formula  space group  system  method  ∫(ρ↑ − ρ↓) dV over the atom's Voronoi cell [electrons]
β-carborundum  -  C<sub>i</sub>, 3C polytype, charge +1, spin 1/2, about D2 symmetry, nucleus: Si with 4 C at 1.87 to 1.90 Å, 3.08 Å from the atom with the most spin, mean of 4 alike  r²SCAN on HSE06 geometries  0.001
Si (elemental silicon)  -  Zn<sub>Si</sub>-Fe<sub>i</sub> associate, charge 0, spin 2, about Cs symmetry, nucleus: Si with 3 Si at 2.35 to 2.39 Å, 1 Zn at 2.47 Å and 1 Fe at 2.56 Å, 2.56 Å from the atom with the most spin, mean of 2 alike  r²SCAN on HSE06 geometries  0.127
monoclinic HfO2  P21/c  N on O's site next to N on O's site, charge +1, spin 1/2, on the O site with 3 Hf at a mean 2.08 Å and the O site with 3 Hf at a mean 2.08 Å, about C1 symmetry, nucleus: Hf with 6 O at 2.05 to 2.25 Å and 1 N at 2.19 Å, 2.19 Å from the atom with the most spin  PBEsol on HSE06 geometries  0.010